DFT results

PBEsol run on C interstitial at the asymmetric Σ27 (1 -4 1)/(-11 -4 5) grain boundary in bcc W (θ = 35.4°), site ranked 41 of 77 from the most stable by a learned potential, 0.78 solute atoms per nm² (remark: not checked against measurements) finished: segregation energy relative to the most stable bulk W site (negative = bound) = -0.99 eV